Simulation summary

We ran r²SCAN on NbHfPbSrO6 [P4/nmm, #129] and found that its calculated band gap is 0.00 eV.
We ran MACE-MPA-0+D3(BJ) (machine-learned potential) on C4H9PO4S [Pc, #7] (uniaxial [001] strain of +3%) and found that its energy relative to the unstrained cell is 0.435 meV/atom and its uniaxial stress, positive in tension is 0.423 GPa.